Simulation summary

At the LDA level, SnSi5 (space group P3m1) shows a N(E) within ~0.4 eV of EF of 0.106 states/eV per atom.
According to SCAN+rVV10, the neutral point defect He(i) in Ni2Nb2GeSi (space group P4mm, tetragonal) (supercell size: 24 atoms) has a N(E) within ~0.4 eV of EF of 0.607 states/eV per atom.